formula  symmetry  theory  result
tetragonal PtMnTi$_2$  P4/mmm, no. 123  DFT-r2SCAN  plasma frequency 4.64 eV; Fermi velocity v$_F$ (rms) 4.36 ×10⁵ m/s; ρλ 10.6 ×10⁻¹⁶ Ω m²; lowest plasma frequency ω$_p$ 3.55 eV; largest principal value of ω$_p$ 5.10 eV; ρ$_{0λ}$ along the best axis 9.31 ×10⁻¹⁶ Ω m²
orthorhombic Al$_4$Cu$_2$LaSi  Pmm2, no. 25  DFT-r2SCAN  plasma frequency 4.10 eV; Fermi velocity v$_F$ (rms) 7.49 ×10⁵ m/s; ρλ 24.7 ×10⁻¹⁶ Ω m²; lowest plasma frequency ω$_p$ 1.97 eV; largest principal value of ω$_p$ 5.20 eV; ρ$_{0λ}$ along the best axis 16.2 ×10⁻¹⁶ Ω m²
BaZrBi2  R-3m  r2SCAN+rVV10  plasma frequency 2.19 eV; Fermi velocity v$_F$ (rms) 5.61 ×10⁵ m/s; ρλ 59.0 ×10⁻¹⁶ Ω m²; lowest plasma frequency ω$_p$ 1.89 eV; largest principal value of ω$_p$ 2.33 eV; ρ$_{0λ}$ along the best axis 52.7 ×10⁻¹⁶ Ω m²
tetragonal ZrLa$_4$P$_5$  I4, no. 79  r2SCAN+rVV10  plasma frequency 2.84 eV; Fermi velocity v$_F$ (rms) 5.90 ×10⁵ m/s; ρλ 36.3 ×10⁻¹⁶ Ω m²; lowest plasma frequency ω$_p$ 2.77 eV; largest principal value of ω$_p$ 2.97 eV; ρ$_{0λ}$ along the best axis 33.0 ×10⁻¹⁶ Ω m²
CaPd4As2  P42/mnm  DFT-r2SCAN  plasma frequency 3.66 eV; Fermi velocity v$_F$ (rms) 4.37 ×10⁵ m/s; ρλ 17.4 ×10⁻¹⁶ Ω m²; lowest plasma frequency ω$_p$ 3.30 eV; largest principal value of ω$_p$ 4.30 eV; ρ$_{0λ}$ along the best axis 13.8 ×10⁻¹⁶ Ω m²
CaPd5B2  Immm  DFT-r2SCAN  plasma frequency 4.27 eV; Fermi velocity v$_F$ (rms) 7.32 ×10⁵ m/s; ρλ 20.3 ×10⁻¹⁶ Ω m²; lowest plasma frequency ω$_p$ 3.54 eV; largest principal value of ω$_p$ 5.14 eV; ρ$_{0λ}$ along the best axis 15.2 ×10⁻¹⁶ Ω m²
orthorhombic Ga$_2$SrBa$_2$Si$_2$  Immm, no. 71  DFT-r2SCAN  plasma frequency 2.27 eV; Fermi velocity v$_F$ (rms) 4.53 ×10⁵ m/s; ρλ 44.1 ×10⁻¹⁶ Ω m²; lowest plasma frequency ω$_p$ 0.70 eV; largest principal value of ω$_p$ 3.20 eV; ρ$_{0λ}$ along the best axis 23.0 ×10⁻¹⁶ Ω m²
tetragonal ZnSc$_2$Si$_2$  P4/mbm, no. 127  DFT-r2SCAN  plasma frequency 2.85 eV; Fermi velocity v$_F$ (rms) 4.75 ×10⁵ m/s; ρλ 31.6 ×10⁻¹⁶ Ω m²; lowest plasma frequency ω$_p$ 2.24 eV; largest principal value of ω$_p$ 3.11 eV; ρ$_{0λ}$ along the best axis 28.6 ×10⁻¹⁶ Ω m²
orthorhombic Ga$_3$Cu$_4$Sc$_2$  Cmce, no. 64  DFT-r2SCAN  plasma frequency 3.89 eV; Fermi velocity v$_F$ (rms) 4.20 ×10⁵ m/s; ρλ 14.8 ×10⁻¹⁶ Ω m²; lowest plasma frequency ω$_p$ 3.26 eV; largest principal value of ω$_p$ 4.50 eV; ρ$_{0λ}$ along the best axis 11.7 ×10⁻¹⁶ Ω m²
rhombohedral Al$_7$Ag$_2$Y$_2$Ca  R$\bar{3}$m, no. 166  DFT-r2SCAN  plasma frequency 3.99 eV; Fermi velocity v$_F$ (rms) 5.49 ×10⁵ m/s; ρλ 18.3 ×10⁻¹⁶ Ω m²; lowest plasma frequency ω$_p$ 3.40 eV; largest principal value of ω$_p$ 4.26 eV; ρ$_{0λ}$ along the best axis 15.5 ×10⁻¹⁶ Ω m²
hexagonal Nb$_4$InS$_8$  P6$_3$/mmc, no. 194  DFT-r2SCAN  plasma frequency 2.05 eV; Fermi velocity v$_F$ (rms) 3.20 ×10⁵ m/s; ρλ 39.4 ×10⁻¹⁶ Ω m²; lowest plasma frequency ω$_p$ 1.99 eV; largest principal value of ω$_p$ 2.08 eV; ρ$_{0λ}$ along the best axis 34.7 ×10⁻¹⁶ Ω m²
cubic Cr$_4$CuTlSe$_8$  F$\bar{4}$3m, no. 216  DFT-r2SCAN  plasma frequency 0.59 eV; Fermi velocity v$_F$ (rms) 1.97 ×10⁵ m/s; ρλ 415 ×10⁻¹⁶ Ω m²; charge-current spin polarization P$_j$ -72 %
rhombohedral Au$_2$MgBa  R$\bar{3}$m, no. 166  DFT-r2SCAN  plasma frequency 4.84 eV; Fermi velocity v$_F$ (rms) 6.90 ×10⁵ m/s; ρλ 15.7 ×10⁻¹⁶ Ω m²; lowest plasma frequency ω$_p$ 3.47 eV; largest principal value of ω$_p$ 5.40 eV; ρ$_{0λ}$ along the best axis 13.5 ×10⁻¹⁶ Ω m²
orthorhombic TaHfB$_4$  Immm, no. 71  DFT-r2SCAN  plasma frequency 7.12 eV; Fermi velocity v$_F$ (rms) 9.23 ×10⁵ m/s; ρλ 9.43 ×10⁻¹⁶ Ω m²; lowest plasma frequency ω$_p$ 6.68 eV; largest principal value of ω$_p$ 7.42 eV; ρ$_{0λ}$ along the best axis 8.92 ×10⁻¹⁶ Ω m²
CaRhGa5  P4/mmm  DFT-r2SCAN  plasma frequency 5.14 eV; Fermi velocity v$_F$ (rms) 8.09 ×10⁵ m/s; ρλ 15.9 ×10⁻¹⁶ Ω m²; lowest plasma frequency ω$_p$ 4.80 eV; largest principal value of ω$_p$ 5.30 eV; ρ$_{0λ}$ along the best axis 14.5 ×10⁻¹⁶ Ω m²
W3Cr3B4  Amm2  DFT-r2SCAN  plasma frequency 3.13 eV; Fermi velocity v$_F$ (rms) 3.15 ×10⁵ m/s; ρλ 17.1 ×10⁻¹⁶ Ω m²; lowest plasma frequency ω$_p$ 2.92 eV; largest principal value of ω$_p$ 3.35 eV; ρ$_{0λ}$ along the best axis 13.5 ×10⁻¹⁶ Ω m²